- β-NaFeO2-type lithium gallium selenide, (010) surface plane: r2SCAN surface formation energy 0.41 J m⁻²